B3LYP-D4/C-PCM predicts that the second intermediate in the aqueous cleavage of the Ge-N bond of Ge(OH)3-NH2 (a cluster model of the oxidised surface of a nitride of Ge) by F⁻ (3 further explicit waters, etchant at 1 mol/L, associative path; at this point: adduct) has a Ge-N distance (bond to the leaving group) of 2.035 Å, a Ge-F distance (new bond) of 1.875 Å and an angle between the new bond and the bond to the leaving group of 174 degrees. B3LYP-D4/C-PCM gives Ge(OH)<sub>3</sub>–NHGe(OH)<sub>3</sub> in an aqueous environment (initial state, bond at the dash not yet attacked) a Ge-N distance (bond to the leaving group) of 1.818 Å. ωB97X-D3(BJ) predicts that gaseous Ge(hmds)⁻ (triplet, anion of: (bis(trimethylsilyl)amido)germanium) has a Ge-N distance of 2.007 Å. ωB97X-D3(BJ) gives gaseous Ge(NMe2)4 (name: tetrakis(dimethylamino)germane) a Ge-N distance (center to ligand) of 1.833 Å, a smallest N-Ge-N angle of 106 degrees and a largest N-Ge-N angle of 117 degrees. B3LYP-D4/C-PCM gives the first transition state in the aqueous cleavage of the Ge-N bond of Ge(OH)3-NH2 (a cluster model of the oxidised surface of a nitride of Ge) by water (3 further explicit waters, in pure water, associative path; at this point: Ge-O forms and 2 H transfers) a Ge-N distance (bond to the leaving group) of 2.027 Å, a magnitude of the imaginary frequency of 912 cm-1, a Ge-O distance (forming bond) of 2.166 Å and an angle between the forming bond and the bond to the leaving group of 174 degrees. B3LYP-D4/C-PCM gives the second transition state in the aqueous cleavage of the Ge-N bond of Ge(OH)3-NHGe(OH)3 (a cluster model of the oxidised surface of a nitride of Ge) by OH⁻ (3 further explicit waters, etchant at 1 mol/L, associative path; at this point: H transfer) a Ge-N distance (bond to the leaving group) of 2.021 Å and a magnitude of the imaginary frequency of 1009 cm-1. B3LYP-D4/C-PCM predicts that the first intermediate in the aqueous cleavage of the Ge-N bond of Ge(OH)3-NHGe(OH)3 (a cluster model of the oxidised surface of a nitride of Ge) by F⁻ (3 further explicit waters, etchant at 1 mol/L, associative path; at this point: adduct) has a Ge-N distance (bond to the leaving group) of 1.865 Å, a Ge-F distance (new bond) of 1.911 Å and an angle between the new bond and the bond to the leaving group of 89 degrees. B3LYP-D4/C-PCM gives the first transition state in the aqueous cleavage of the Ge-N bond of Ge(OH)3-NHGe(OH)3 (a cluster model of the oxidised surface of a nitride of Ge) by H2O2 (keeping its O-O bond) (3 further explicit waters, etchant at 1 mol/L, associative path; at this point: Ge-O forms and H transfer) a Ge-N distance (bond to the leaving group) of 1.840 Å, a magnitude of the imaginary frequency of 506 cm-1, a Ge-O distance (forming bond) of 2.097 Å and an angle between the forming bond and the bond to the leaving group of 89 degrees. PBE0-D3(BJ) predicts that gaseous Ge(NH2)2 has a Ge-N distance (centre to ligand) of 1.824 Å, an intrinsic atomic orbital charge on the central Ge of 0.62 e and a Bader charge on the central Ge of 1.12 e. B3LYP-D4/C-PCM predicts that the second intermediate in the aqueous cleavage of the Ge-N bond of Ge(OH)3-NHGeH3 (a cluster model of germanium oxynitride) by HF2⁻ (3 further explicit waters, etchant at 1 mol/L, associative path; at this point: adduct) has a Ge-N distance (bond to the leaving group) of 2.066 Å. B3LYP-D4/C-PCM gives the intermediate in the aqueous cleavage of the Ge-N bond of Ge(OH)3-NH2 (a cluster model of the oxidised surface of a nitride of Ge) by water (3 further explicit waters, in pure water, associative path; at this point: adduct) a Ge-N distance (bond to the leaving group) of 2.060 Å. B3LYP-D4/C-PCM gives the first transition state in the aqueous cleavage of the Ge-N bond of Ge(OH)3-NH2 (a cluster model of the oxidised surface of a nitride of Ge) by HF with H3O⁺ (3 further explicit waters, etchant at 1 mol/L, its parts already together, associative path; at this point: Ge-F forms and H transfer) a Ge-N distance (bond to the leaving group) of 1.958 Å, a magnitude of the imaginary frequency of 99 cm-1, a Ge-F distance (forming bond) of 2.580 Å and an angle between the forming bond and the bond to the leaving group of 171 degrees. B3LYP-D4/C-PCM gives the second transition state in the aqueous cleavage of the Ge-N bond of Ge(OH)3-NH2 (a cluster model of the oxidised surface of a nitride of Ge) by acid hydrolysis with H3O⁺ (3 further explicit waters, etchant at 1 mol/L, associative path; at this point: H transfer) a Ge-N distance (bond to the leaving group) of 2.058 Å and a magnitude of the imaginary frequency of 454 cm-1. B3LYP-D4/C-PCM predicts that the second intermediate in the aqueous cleavage of the Ge-N bond of Ge(OH)3-NHGeH3 (a cluster model of germanium oxynitride) by F⁻ (3 further explicit waters, etchant at 1 mol/L, associative path; at this point: adduct) has a Ge-N distance (bond to the leaving group) of 2.016 Å, a Ge-F distance (new bond) of 1.876 Å and an angle between the new bond and the bond to the leaving group of 175 degrees. PBE0-D3(BJ) gives gaseous Ge(NMe2)2(OH)2 a Ge-N distance (centre to ligand) of 1.799 Å, a Ge-O distance (centre to ligand) of 1.778 Å, an intrinsic atomic orbital charge on the central Ge of 1.49 e and a Bader charge on the central Ge of 2.34 e. PBE0-D3(BJ) gives gaseous Ge(NMe2) a Ge-N distance (centre to ligand) of 1.818 Å, an intrinsic atomic orbital charge on the central Ge of 0.18 e and a Bader charge on the central Ge of 0.49 e.